| formula | space group | system | method | remark | result |
|---|---|---|---|---|---|
| ClF₄Ge₂IK₂ | Pm | - | PBEsol | doubtful | hole effective mass (harmonic mean over directions) 0.624 m_e |
| double perovskite barium yttrium niobate | - | +1.6% biaxial strain in the (001) plane | r2SCAN | - | softest optical mode frequency at q = 0 (negative if unstable) -79.37 cm^-1 |
| CeMgP₂Ru₂ | P3̄m1 | - | r²SCAN+rVV10 | - | mean density of states in a window of roughly ±0.2 eV centred on E_F 0.756 states/eV per atom |
| PdAu3Ga6 | P3m1 | at 4 GPa | MS-PBEl | - | mean density of states in a window of roughly ±0.2 eV centred on E_F 0.291 states/eV per atom |
| Au₁₂In₃Sn | P4/mmm | - | vdW-DF2 | doubtful: it includes the strain energy of another functional's geometry | ΔH_f 0.14 eV per atom |
| BIn₄Sb₅ | R3̄m | - | HSE06 | - | theoretical band gap 0.00 eV |
| Li₂MgS₄Si | I4̄2m | - | PBEsol | - | theoretical minimum direct band gap 3.352 eV |
| AsCo₂PdTe | P2₁/m | - | SevenNet-0 (machine-learned potential) | - | Voigt–Reuss–Hill shear modulus 22.96 GPa; modulus of elasticity (Hill average) 63.45 GPa; polycrystalline Poisson's ratio ν (Hill average) 0.382; v_L (polycrystal) 3.826 km/s; shear sound speed (polycrystalline) 1.673 km/s; Debye characteristic temperature from elastic data 217.6 K |
| Al₂La₄O | I4/mmm | - | LDA | - | ΔH_f -0.98 eV per atom |
| AgCu4NiSn2 | Pmm2 | - | PET-OMat-S (machine-learned potential) | - | cell volume per atom 15.0 Å^3/atom |
| Al3ScO6 | R-3 | - | PBEsol | - | average electron effective mass 0.41 m_e |
| Cd₂S₅TeZn₄ | P3 | - | r2SCAN | - | hole effective mass (harmonic mean over directions) 0.418 m_e |